Compound, System, Method, Si(central)–Si(leaving) Wiberg index, IAO charge on the central Si atom [e], net atomic charge of the leaving Si from IAO population analysis [e]
the second transition state in the aqueous cleavage of the Si-Si bond of Si(SiH3)F2-SiH3 (a cluster model of silicon) by HF2⁻, "2 further explicit waters, etchant at 1 mol/L, associative path; at this point: Si-Si breaks", ωB97M-V/SMD//B3LYP-D4, 0.21, 1.58, -0.22
second transition state in the aqueous cleavage of the Si-Si bond of SiH2F-SiH3 (a cluster model of silicon) by water (helped by NH3), "3 further explicit waters, etchant at 1 mol/L, associative path; at this point: Si-Si breaks", ωB97M-V/SMD//B3LYP-D4, 0.26, 1.35, -0.24